First-principles data

1. Ti₂Mo₂TeSe₇, ultrathin sheet: DFT-PBE (remark: doubtful: the gap is so narrow that the bands may be crossed or inverted) computed energy gap 0.05 eV